monoclinic HfO2 (P21/c), Pd on Hf's site, charge +1, spin 1/2, about C1 symmetry, nucleus: Pd with 6 O at 1.94 to 2.11 Å, part of the defect, 2.01 Å from the atom with the most spin
functional: PBEsol on HSE06 geometries
remark: transition-metal guests' couplings missed their lab check; the orbital term is left out, and may be large
Pd-105 anisotropic hf coupling b (A_parallel = a_iso + 2b): 8.83 MHz

baddeleyite (ZrO2), substitutional palladium on the zirconium site (PdZr), charge +2, spin 1, about C1 symmetry, nucleus: Pd with 6 O at 1.94 to 2.10 Å, part of the defect, 1.99 Å from the atom with the most spin
functional: DD-PBE0 on HSE06 geometries
remark: transition-metal guests' couplings missed their lab check; a lower, rearranged state exists; the orbital term is left out, and may be large
Pd-105 anisotropic hf coupling b (A_parallel = a_iso + 2b): 2.46 MHz

AlN, substitutional palladium on the aluminum site (PdAl), charge +1, spin 1, about C3v symmetry, nucleus: Pd with 4 N at 2.00 to 2.05 Å, part of the defect and with the most spin
functional: DD-PBE0 on HSE06 geometries
remark: transition-metal guests' couplings missed their lab check; the orbital term is left out, and may be large
Pd-105 anisotropic hf coupling b (A_parallel = a_iso + 2b): 25.0 MHz